Relaxed structures from a DFT study of interstitial O at the coherent twin boundary on (111) in Ge (Fd-3m)

They can include metastable forms, forms that only their symmetry keeps from distorting, and reference structures, such as a clean host or a free molecule. Many lattices were held, and may come from another functional. Learned potentials proposed many of the starting structures, and made any amorphous part.

A periodic cell with the fault and a point defect at one site (240 Ge and 1 O atoms), relaxed in r2SCAN:
241
Lattice="12.0491 -6.9566 0 0 13.9131 0 0 0 32.8123" pbc="T T T"
Ge 6.022 -3.476 2.443
Ge 10.024 -3.464 2.409
Ge 4.021 -0.004 2.408
Ge 8.03 0.003 2.439
Ge 2.006 3.486 2.408
Ge 6.081 3.513 2.358
Ge 10.044 3.478 2.441
Ge 0 6.956 2.443
Ge 4.016 6.956 2.44
Ge 8.032 6.963 2.441
Ge 12.043 6.955 2.424
Ge 2.01 10.415 2.409
Ge 4.079 2.357 3.095
Ge 12.027 -4.624 3.207
Ge 2.007 12.73 3.206
Ge 8.033 -4.632 3.259
Ge 6.022 -1.155 3.259
Ge 10.038 -1.156 3.259
Ge 8.035 2.322 3.258
Ge 2.01 5.795 3.259
Ge 6.027 5.801 3.258
Ge 10.039 5.798 3.257
Ge 0.003 9.275 3.259
Ge 4.016 9.275 3.261
Ge 4.079 2.357 5.505
Ge 11.986 -4.618 5.656
Ge 6.012 -1.152 5.721
Ge 10.03 -1.166 5.72
Ge 8.011 2.31 5.722
Ge 12.037 2.308 5.72
Ge 2.007 5.787 5.721
Ge 6.007 5.782 5.723
Ge 10.027 5.791 5.716
Ge 4.007 9.273 5.722
Ge 8.017 9.272 5.72
Ge 1.991 12.693 5.655
Ge 2.041 1.179 6.098
Ge 8.019 -2.321 6.542
Ge 12.044 -2.323 6.54
Ge 5.979 1.173 6.533
Ge 10.026 1.154 6.541
Ge 4.004 4.595 6.533
Ge 8.022 4.63 6.542
Ge 12.033 4.628 6.541
Ge 2.001 8.108 6.543
Ge 6.012 8.105 6.541
Ge 10.025 8.109 6.541
Ge 4.006 11.594 6.54
O 2.561 1.471 7.784
Ge 8.017 -2.323 9.023
Ge 12.044 -2.324 9.025
Ge 5.979 1.172 9.033
Ge 10.025 1.152 9.025
Ge 4.004 4.594 9.033
Ge 8.022 4.629 9.025
Ge 12.034 4.629 9.026
Ge 1.998 8.108 9.023
Ge 6.01 8.104 9.025
Ge 10.025 8.108 9.025
Ge 4.006 11.593 9.026
Ge 2.04 1.179 9.47
Ge 6.011 -1.154 9.845
Ge 10.029 -1.169 9.844
Ge 8.011 2.308 9.845
Ge 12.036 2.308 9.846
Ge 2.007 5.786 9.845
Ge 6.007 5.781 9.844
Ge 4.005 9.271 9.845
Ge 8.016 9.27 9.847
Ge 11.986 -4.618 9.912
Ge 10.027 5.79 9.851
Ge 1.992 12.692 9.914
Ge 4.08 2.356 10.061
Ge 8.033 -4.634 12.308
Ge 6.02 -1.157 12.306
Ge 10.038 -1.159 12.305
Ge 8.036 2.319 12.309
Ge 2.01 5.792 12.306
Ge 6.028 5.799 12.309
Ge 10.039 5.795 12.309
Ge 0.004 9.273 12.307
Ge 4.016 9.271 12.305
Ge 12.028 -4.626 12.36
Ge 2.007 12.728 12.362
Ge 4.08 2.355 12.47
Ge 8.03 0 13.125
Ge 10.045 3.475 13.125
Ge 0 6.952 13.122
Ge 4.017 6.953 13.126
Ge 8.033 6.961 13.124
Ge 12.042 6.953 13.142
Ge 6.022 10.435 13.122
Ge 10.025 -3.466 13.157
Ge 4.021 -0.005 13.159
Ge 2.007 3.485 13.159
Ge 6.082 3.511 13.209
Ge 2.011 10.413 13.158
Ge 6.025 -3.479 15.583
Ge 10.031 -3.471 15.608
Ge 4.02 -0.01 15.609
Ge 8.034 0.001 15.585
Ge 2.004 3.483 15.609
Ge 6.056 3.494 15.645
Ge 10.044 3.477 15.586
Ge 0 6.954 15.582
Ge 4.019 6.954 15.586
Ge 8.036 6.958 15.586
Ge 12.048 6.953 15.597
Ge 2.011 10.419 15.608
Ge 10.04 -5.795 16.408
Ge 8.023 -2.314 16.414
Ge 12.044 -2.315 16.417
Ge 2.008 1.157 16.41
Ge 6.03 1.159 16.415
Ge 10.043 1.158 16.402
Ge 4.02 4.64 16.416
Ge 8.058 4.651 16.437
Ge 2.009 8.102 16.414
Ge 6.026 8.115 16.402
Ge 0.002 11.588 16.409
Ge 4.018 11.584 16.417
Ge 10.041 -5.798 18.864
Ge 8.028 -2.317 18.868
Ge 12.046 -2.316 18.87
Ge 2.009 1.157 18.865
Ge 6.028 1.157 18.869
Ge 10.041 1.158 18.86
Ge 4.019 4.639 18.869
Ge 8.047 4.644 18.884
Ge 2.008 8.108 18.868
Ge 6.026 8.115 18.86
Ge 0.001 11.591 18.865
Ge 4.018 11.587 18.87
Ge 6.021 -1.161 19.686
Ge 10.037 -1.159 19.681
Ge 0 2.319 19.677
Ge 4.017 2.317 19.678
Ge 8.036 2.318 19.681
Ge 2.008 5.792 19.686
Ge 6.028 5.798 19.681
Ge 10.051 5.801 19.692
Ge 0 9.271 19.678
Ge 4.016 9.268 19.681
Ge 8.032 9.274 19.677
Ge 2.009 12.749 19.678
Ge 6.023 -1.162 22.136
Ge 10.039 -1.159 22.133
Ge 0 2.319 22.13
Ge 4.018 2.318 22.131
Ge 8.035 2.317 22.133
Ge 2.008 5.795 22.136
Ge 6.027 5.796 22.133
Ge 10.048 5.799 22.14
Ge 0 9.273 22.13
Ge 4.016 9.271 22.133
Ge 8.033 9.274 22.13
Ge 2.009 12.751 22.13
Ge 10.039 -3.479 22.949
Ge 12.047 -0.002 22.95
Ge 2.008 3.475 22.95
Ge 2.007 10.432 22.949
Ge 6.024 10.431 22.95
Ge 0.005 0.003 22.953
Ge 4.014 -0.001 22.95
Ge 8.03 -0.002 22.951
Ge 6.025 3.476 22.951
Ge 10.042 3.477 22.951
Ge 4.017 6.953 22.951
Ge 8.034 6.956 22.951
Ge 10.04 -3.478 25.426
Ge 0.006 0.003 25.425
Ge 4.016 0 25.425
Ge 8.031 0 25.425
Ge 12.047 -0.001 25.424
Ge 2.009 3.476 25.425
Ge 6.026 3.478 25.427
Ge 10.043 3.478 25.426
Ge 4.017 6.953 25.425
Ge 8.034 6.957 25.425
Ge 2.009 10.433 25.426
Ge 6.023 10.432 25.425
Ge 8.033 -4.637 26.246
Ge 2.011 -1.161 26.247
Ge 6.024 -1.161 26.24
Ge 10.039 -1.158 26.243
Ge 0.001 2.321 26.246
Ge 4.018 2.319 26.246
Ge 8.036 2.319 26.245
Ge 2.007 5.796 26.24
Ge 6.027 5.798 26.245
Ge 10.048 5.801 26.236
Ge 0.001 9.274 26.246
Ge 4.017 9.272 26.244
Ge 8.031 -4.637 28.698
Ge 12.047 -4.636 28.699
Ge 2.009 -1.16 28.699
Ge 6.021 -1.159 28.69
Ge 10.036 -1.158 28.695
Ge 4.017 2.319 28.699
Ge 8.035 2.32 28.697
Ge 2.007 5.794 28.69
Ge 6.027 5.798 28.697
Ge 10.05 5.803 28.685
Ge 0 9.274 28.699
Ge 4.016 9.27 28.696
Ge 10.04 -5.795 29.513
Ge 8.027 -2.316 29.509
Ge 12.045 -2.314 29.508
Ge 2.008 1.16 29.512
Ge 6.027 1.158 29.508
Ge 10.042 1.16 29.516
Ge 4.016 4.641 29.509
Ge 8.046 4.646 29.494
Ge 2.008 8.11 29.509
Ge 6.025 8.116 29.517
Ge 0.001 11.593 29.513
Ge 4.018 11.59 29.507
Ge 8.057 4.653 31.942
Ge 10.039 -5.794 31.969
Ge 8.023 -2.313 31.963
Ge 12.043 -2.313 31.961
Ge 2.008 1.16 31.968
Ge 6.029 1.162 31.962
Ge 10.041 1.161 31.974
Ge 4.02 4.643 31.963
Ge 2.007 8.106 31.964
Ge 6.024 8.117 31.975
Ge 0.001 11.591 31.969
Ge 4.017 11.587 31.96
Ge 6.055 3.497 32.733
Ge 12.048 -6.957 32.782
Ge 6.023 -3.477 32.794
Ge 10.031 -3.469 32.771
Ge 4.02 -0.007 32.77
Ge 8.032 0.003 32.792
Ge 12.048 0 32.794
Ge 2.004 3.486 32.77
Ge 10.044 3.48 32.792
Ge 4.017 6.958 32.793
Ge 8.035 6.961 32.792
Ge 2.01 10.423 32.771

A periodic cell with the fault and a point defect at one site (240 Ge and 1 O atoms), relaxed in r2SCAN:
241
Lattice="12.0491 -6.9566 0 0 13.9131 0 0 0 32.8123" pbc="T T T"
Ge 4.01 0.003 0.001
Ge 10.01 -3.466 2.431
Ge 8.026 0.005 2.442
Ge 12.03 0.012 2.441
Ge 1.961 3.501 2.416
Ge 6.008 3.493 2.445
Ge 10.025 3.486 2.44
Ge 4.001 6.97 2.449
Ge 8.02 6.961 2.439
Ge 12.031 6.965 2.447
Ge 1.992 10.444 2.446
Ge 6.006 10.443 2.444
Ge 4.007 0.001 2.464
Ge 3.974 2.345 3.207
Ge 12.007 -4.625 3.252
Ge 6.031 -1.156 3.277
Ge 10.03 -1.153 3.268
Ge 8.018 2.324 3.254
Ge 12.033 2.329 3.264
Ge 1.988 5.815 3.258
Ge 6.013 5.811 3.262
Ge 10.026 5.801 3.266
Ge 3.999 9.29 3.272
Ge 8.013 9.276 3.26
Ge 1.991 12.762 3.267
Ge 3.612 2.496 5.616
Ge 11.864 -4.609 5.703
Ge 6.132 -1.281 5.728
Ge 2.005 -1.121 5.719
Ge 10.035 -1.148 5.727
Ge 8.055 2.349 5.708
Ge 12.04 2.336 5.721
Ge 6.017 5.812 5.717
Ge 10.041 5.777 5.723
Ge 1.973 5.853 5.714
Ge 7.993 9.212 5.715
Ge 3.984 9.314 5.73
Ge 12.034 -2.3 6.545
Ge 1.77 1.197 6.514
Ge 10.046 1.176 6.549
O 4.635 1.353 6.536
Ge 3.978 4.724 6.536
Ge 5.974 8.125 6.549
Ge 0.012 11.6 6.543
Ge 8.101 -2.422 6.558
Ge 4.035 -2.272 6.554
Ge 8.024 4.647 6.561
Ge 9.955 8.072 6.558
Ge 1.984 8.153 6.551
Ge 6.363 0.92 6.728
Ge 8.067 -2.357 9.038
Ge 4.041 -2.312 9.033
Ge 2.025 1.164 8.979
Ge 10.082 1.154 9.033
Ge 0.015 4.63 9.025
Ge 4.039 4.618 9.007
Ge 8.05 4.626 9.042
Ge 2.039 8.105 9.028
Ge 6.043 8.11 9.028
Ge 10.063 8.097 9.033
Ge 0.022 11.582 9.023
Ge 6.179 1.091 9.157
Ge 2.023 -1.152 9.831
Ge 0.028 2.309 9.845
Ge 4.085 2.272 9.767
Ge 2.032 5.777 9.843
Ge 6.036 5.788 9.845
Ge 4.04 9.276 9.85
Ge 6.067 -1.222 9.912
Ge 10.062 -1.169 9.852
Ge 8.121 2.327 9.927
Ge 10.063 5.78 9.854
Ge 8.059 9.247 9.863
Ge 0.038 9.264 9.853
Ge 4.049 2.298 12.247
Ge 2.03 -1.161 12.292
Ge 10.063 -1.169 12.309
Ge 0.02 2.311 12.3
Ge 2.031 5.783 12.299
Ge 6.043 5.786 12.302
Ge 10.066 5.785 12.312
Ge 0.027 9.266 12.31
Ge 4.038 9.266 12.308
Ge 8.054 9.257 12.317
Ge 6.052 -1.198 12.351
Ge 8.082 2.322 12.363
Ge 10.062 -3.489 13.124
Ge 0.023 -0.006 13.121
Ge 4.04 -0.008 13.113
Ge 8.058 -0.013 13.138
Ge 2.043 3.457 13.101
Ge 6.039 3.464 13.115
Ge 0.024 6.944 13.122
Ge 4.035 6.945 13.12
Ge 8.053 6.938 13.126
Ge 2.031 10.432 13.119
Ge 10.085 3.477 13.158
Ge 6.047 10.402 13.153
Ge 10.061 -3.489 15.582
Ge 0.021 -0.008 15.58
Ge 4.035 -0.008 15.574
Ge 8.056 -0.012 15.593
Ge 2.034 3.464 15.565
Ge 6.04 3.467 15.575
Ge 10.073 3.473 15.606
Ge 0.021 6.945 15.58
Ge 4.035 6.946 15.58
Ge 8.051 6.942 15.584
Ge 2.029 10.429 15.579
Ge 6.045 10.413 15.603
Ge 10.059 -5.808 16.398
Ge 4.036 -2.327 16.398
Ge 8.053 -2.332 16.407
Ge 6.042 1.149 16.397
Ge 10.064 1.148 16.406
Ge 2.028 1.15 16.397
Ge 0.024 4.624 16.391
Ge 4.033 4.627 16.397
Ge 8.049 4.624 16.399
Ge 2.027 8.108 16.396
Ge 6.042 8.096 16.41
Ge 0.027 11.591 16.412
Ge 10.055 -5.806 18.856
Ge 4.03 -2.325 18.856
Ge 8.049 -2.329 18.862
Ge 10.058 1.15 18.862
Ge 2.023 1.152 18.856
Ge 6.038 1.152 18.856
Ge 0.017 4.628 18.851
Ge 4.03 4.629 18.855
Ge 8.045 4.628 18.857
Ge 2.023 8.109 18.855
Ge 6.038 8.102 18.865
Ge 0.019 11.589 18.866
Ge 2.024 -1.165 19.679
Ge 6.037 -1.167 19.673
Ge 10.057 -1.17 19.675
Ge 0.013 2.31 19.673
Ge 4.029 2.311 19.673
Ge 8.046 2.309 19.674
Ge 2.021 5.789 19.672
Ge 6.036 5.785 19.679
Ge 10.053 5.788 19.674
Ge 0.015 9.268 19.676
Ge 4.029 9.268 19.673
Ge 8.046 9.265 19.677
Ge 8.042 -4.644 22.131
Ge 2.019 -1.162 22.133
Ge 6.032 -1.164 22.128
Ge 10.051 -1.166 22.13
Ge 0.009 2.314 22.128
Ge 4.025 2.315 22.129
Ge 8.041 2.314 22.129
Ge 2.017 5.793 22.128
Ge 6.032 5.79 22.132
Ge 10.049 5.792 22.129
Ge 0.01 9.271 22.131
Ge 4.025 9.271 22.129
Ge 6.031 -3.483 22.95
Ge 0.007 -0.005 22.95
Ge 8.04 -0.005 22.947
Ge 10.048 3.473 22.95
Ge 4.023 6.952 22.95
Ge 10.049 -3.485 22.951
Ge 4.024 -0.003 22.952
Ge 2.015 3.474 22.95
Ge 6.031 3.472 22.953
Ge 0.008 6.952 22.951
Ge 8.039 6.95 22.952
Ge 2.016 10.431 22.952
Ge 6.026 -3.479 25.428
Ge 10.043 -3.481 25.429
Ge 0.001 -0.001 25.428
Ge 4.017 0.001 25.43
Ge 8.032 -0.001 25.425
Ge 2.01 3.478 25.429
Ge 6.025 3.476 25.43
Ge 10.042 3.477 25.428
Ge 0.001 6.956 25.429
Ge 4.017 6.956 25.428
Ge 8.033 6.954 25.429
Ge 2.01 10.435 25.43
Ge 8.034 -4.638 26.249
Ge 6.025 -1.158 26.249
Ge 10.04 -1.159 26.245
Ge 8.034 2.318 26.249
Ge 2.01 5.798 26.25
Ge 10.042 5.796 26.249
Ge 0.002 9.276 26.25
Ge 2.009 -1.158 26.251
Ge 0.003 2.318 26.251
Ge 4.017 2.32 26.254
Ge 6.024 5.797 26.25
Ge 4.018 9.276 26.251
Ge 12.043 -4.636 28.707
Ge 2 -1.156 28.706
Ge 6.014 -1.155 28.703
Ge 10.028 -1.155 28.698
Ge 4.007 2.322 28.709
Ge 8.024 2.321 28.704
Ge 12.041 2.323 28.704
Ge 2 5.801 28.705
Ge 6.015 5.8 28.705
Ge 10.033 5.8 28.704
Ge 4.009 9.279 28.706
Ge 8.024 9.278 28.704
Ge 10.033 -5.794 29.521
Ge 4.007 -2.314 29.524
Ge 8.021 -2.314 29.517
Ge 12.035 -2.312 29.511
Ge 2.002 1.161 29.529
Ge 6.016 1.163 29.525
Ge 10.033 1.163 29.519
Ge 4.007 4.642 29.526
Ge 8.024 4.64 29.519
Ge 12.041 4.642 29.522
Ge 2 8.12 29.523
Ge 6.016 8.119 29.522
Ge 10.028 -5.791 31.978
Ge 8.012 -2.311 31.973
Ge 12.022 -2.307 31.965
Ge 1.998 1.163 31.989
Ge 6.012 1.165 31.984
Ge 10.028 1.167 31.976
Ge 4 4.645 31.984
Ge 8.019 4.643 31.976
Ge 12.036 4.645 31.98
Ge 1.995 8.123 31.981
Ge 6.012 8.121 31.98
Ge 4.002 11.601 31.982
Ge 12.035 -6.95 32.801
Ge 10.018 -3.468 32.788
Ge 8.022 0.007 32.796
Ge 12.034 0.008 32.795
Ge 1.976 3.493 32.778
Ge 6.012 3.486 32.799
Ge 10.028 3.485 32.795
Ge 4.004 6.965 32.802
Ge 8.022 6.961 32.794
Ge 1.994 10.442 32.8
Ge 6.009 10.44 32.798

A periodic cell with the fault and a point defect at one site (240 Ge and 1 O atoms), relaxed in r2SCAN:
241
Lattice="12.0491 -6.9566 0 0 13.9131 0 0 0 32.8123" pbc="T T T"
Ge 0.007 0.02 0
Ge 4.018 0.018 -0.002
Ge 2.013 10.464 0.009
Ge 10.026 -3.443 2.42
Ge 8.03 0.026 2.448
Ge 2.013 3.506 2.435
Ge 6.049 3.517 2.416
Ge 0.004 6.98 2.45
Ge 6.027 -3.457 2.454
Ge 0.008 0.024 2.46
Ge 4.015 0.02 2.459
Ge 10.05 3.501 2.453
Ge 4.021 6.984 2.452
Ge 8.045 6.977 2.455
Ge 2.011 10.476 2.474
Ge 12.032 -4.594 3.222
Ge 4.048 2.36 3.211
Ge 8.039 -4.615 3.266
Ge 2.01 -1.121 3.329
Ge 6.027 -1.138 3.272
Ge 10.039 -1.132 3.258
Ge 8.038 2.346 3.263
Ge 2.015 5.82 3.265
Ge 6.033 5.825 3.264
Ge 10.054 5.816 3.282
Ge 0.007 9.296 3.274
Ge 4.018 9.302 3.275
Ge 4.07 2.392 5.647
Ge 8.048 -4.617 5.724
Ge 12.017 -4.567 5.661
Ge 6.024 -1.145 5.73
Ge 10.032 -1.122 5.712
Ge 8.031 2.347 5.72
Ge 2.013 5.82 5.722
Ge 6.037 5.836 5.721
Ge 10.058 5.806 5.743
Ge 0.009 9.305 5.73
Ge 4.013 9.307 5.732
Ge 2.005 -1.074 5.809
Ge 2.028 1.332 6.415
Ge 10.062 -5.78 6.541
Ge 8.039 -2.3 6.546
Ge 12.036 -2.269 6.537
Ge 6.025 1.18 6.532
Ge 10.038 1.189 6.542
Ge 4.036 4.677 6.541
Ge 2.012 8.133 6.549
Ge 6.033 8.149 6.546
Ge 4.012 -2.289 6.569
Ge 8.036 4.663 6.551
Ge 0.015 11.607 6.596
Ge 1.974 1.571 8.844
Ge 10.092 -5.806 9.02
Ge 8.018 -2.367 9.024
Ge 11.997 -2.213 9.017
O 1.506 -0.15 9.012
Ge 6.03 1.146 9.013
Ge 9.964 1.106 9.017
Ge 4.037 4.635 9.025
Ge 8.046 4.643 9.03
Ge 2.019 8.093 9.029
Ge 6.049 8.075 9.024
Ge 4.075 11.513 9.041
Ge 11.965 4.414 9.061
Ge 12 -4.489 9.847
Ge 2.017 5.786 9.846
Ge 8.052 9.229 9.844
Ge 6.035 -1.175 9.857
Ge 9.97 -1.164 9.859
Ge 11.984 2.145 9.871
Ge 4.057 2.324 9.866
Ge 8.018 2.327 9.851
Ge 6.038 5.779 9.854
Ge 10.074 5.775 9.856
Ge 4.051 9.212 9.86
Ge 1.963 12.314 9.956
Ge 6.032 -1.177 12.312
Ge 10.034 -1.178 12.314
Ge 0.008 2.322 12.299
Ge 4.016 2.303 12.319
Ge 8.03 2.303 12.308
Ge 12.042 2.276 12.322
Ge 2.01 5.784 12.306
Ge 6.027 5.778 12.311
Ge 10.041 5.778 12.308
Ge 4.023 9.248 12.316
Ge 8.038 9.253 12.302
Ge 2.011 12.706 12.366
Ge 10.04 -3.499 13.13
Ge 4.023 -0.021 13.129
Ge 8.032 -0.014 13.135
Ge 12.046 -0.033 13.142
Ge 2.011 3.469 13.131
Ge 6.026 3.46 13.134
Ge 10.04 3.458 13.126
Ge 4.018 6.933 13.134
Ge 8.034 6.937 13.128
Ge 12.046 6.948 13.111
Ge 6.03 10.414 13.124
Ge 2.007 10.384 13.156
Ge 10.039 -3.494 15.588
Ge 4.018 -0.015 15.587
Ge 8.033 -0.012 15.591
Ge 2.011 3.465 15.589
Ge 6.026 3.463 15.591
Ge 10.042 3.463 15.585
Ge -0.001 6.931 15.598
Ge 4.018 6.938 15.591
Ge 8.033 6.94 15.586
Ge 2.007 10.4 15.606
Ge 6.028 10.419 15.583
Ge 0.002 13.906 15.573
Ge 8.033 -2.333 16.405
Ge 12.048 -2.341 16.412
Ge 2.009 1.145 16.402
Ge 6.024 1.145 16.409
Ge 10.042 1.145 16.407
Ge 4.018 4.622 16.41
Ge 8.034 4.622 16.406
Ge 2.007 8.086 16.42
Ge 6.026 8.101 16.404
Ge 10.041 8.1 16.404
Ge 0 11.584 16.397
Ge 4.016 11.576 16.401
Ge 8.034 -2.328 18.863
Ge 2.01 1.149 18.861
Ge 6.026 1.15 18.866
Ge 10.043 1.15 18.864
Ge 0.001 4.624 18.868
Ge 4.018 4.627 18.867
Ge 8.035 4.628 18.863
Ge 2.01 8.1 18.873
Ge 6.027 8.106 18.862
Ge 10.043 8.106 18.862
Ge 0.002 11.587 18.856
Ge 4.019 11.583 18.859
Ge 6.025 -1.17 19.68
Ge 10.042 -1.169 19.68
Ge 0.001 2.307 19.682
Ge 4.017 2.309 19.681
Ge 8.034 2.31 19.681
Ge 2.009 5.783 19.687
Ge 6.027 5.788 19.68
Ge 10.043 5.787 19.679
Ge 0.001 9.268 19.678
Ge 4.018 9.265 19.68
Ge 8.034 9.266 19.679
Ge 2.01 12.743 19.676
Ge 8.036 -4.639 22.134
Ge 2.012 -1.161 22.132
Ge 6.027 -1.161 22.134
Ge 10.044 -1.161 22.135
Ge 0.003 2.317 22.136
Ge 4.019 2.318 22.136
Ge 8.036 2.318 22.135
Ge 2.011 5.794 22.14
Ge 6.028 5.796 22.135
Ge 10.045 5.796 22.134
Ge 0.003 9.276 22.133
Ge 4.02 9.274 22.135
Ge 6.027 -3.479 22.956
Ge 10.044 -3.479 22.956
Ge 0.004 -0.002 22.955
Ge 4.018 -0.001 22.954
Ge 8.034 -0.001 22.955
Ge 2.01 3.476 22.96
Ge 6.027 3.478 22.956
Ge 10.043 3.478 22.956
Ge 0.002 6.957 22.955
Ge 4.019 6.956 22.956
Ge 8.036 6.956 22.955
Ge 2.011 10.434 22.956
Ge 6.028 -3.47 25.435
Ge 10.044 -3.47 25.435
Ge 0.005 0.008 25.432
Ge 4.018 0.009 25.432
Ge 8.035 0.009 25.433
Ge 2.011 3.487 25.438
Ge 6.028 3.487 25.435
Ge 10.044 3.487 25.435
Ge 0.003 6.966 25.433
Ge 4.02 6.966 25.434
Ge 8.037 6.965 25.433
Ge 2.012 10.443 25.434
Ge 8.037 -4.628 26.256
Ge 2.013 -1.15 26.256
Ge 6.027 -1.149 26.253
Ge 10.044 -1.149 26.254
Ge 0.004 2.328 26.256
Ge 4.021 2.329 26.256
Ge 8.037 2.328 26.256
Ge 2.012 5.81 26.256
Ge 6.03 5.808 26.254
Ge 10.048 5.808 26.252
Ge 0.005 9.286 26.257
Ge 4.021 9.285 26.257
Ge 8.036 -4.623 28.711
Ge 2.012 -1.145 28.711
Ge 6.024 -1.143 28.707
Ge 10.042 -1.143 28.709
Ge 0.004 2.334 28.711
Ge 4.019 2.335 28.711
Ge 8.035 2.334 28.711
Ge 2.011 5.817 28.711
Ge 6.03 5.813 28.709
Ge 10.049 5.814 28.706
Ge 0.004 9.291 28.713
Ge 4.02 9.29 28.713
Ge 10.046 -5.782 29.529
Ge 4.02 -2.303 29.53
Ge 8.032 -2.3 29.52
Ge 2.012 1.175 29.53
Ge 6.026 1.175 29.528
Ge 10.045 1.176 29.529
Ge 0.003 4.656 29.523
Ge 4.021 4.657 29.524
Ge 8.043 4.657 29.519
Ge 2.012 8.136 29.535
Ge 6.03 8.132 29.53
Ge 0.005 11.611 29.53
Ge 10.047 -5.777 31.987
Ge 4.019 -2.299 31.989
Ge 8.027 -2.294 31.975
Ge 2.012 1.179 31.988
Ge 6.025 1.18 31.986
Ge 10.044 1.18 31.987
Ge 0.002 4.661 31.979
Ge 4.021 4.663 31.98
Ge 8.047 4.662 31.974
Ge 2.012 8.143 31.995
Ge 6.031 8.135 31.989
Ge 0.006 11.615 31.989
Ge 6.028 -3.458 32.806
Ge 10.036 -3.45 32.783
Ge 8.034 0.023 32.802
Ge 2.013 3.504 32.794
Ge 6.04 3.508 32.78
Ge 10.048 3.5 32.806
Ge 0.005 6.979 32.804
Ge 4.022 6.98 32.806
Ge 8.042 6.977 32.807
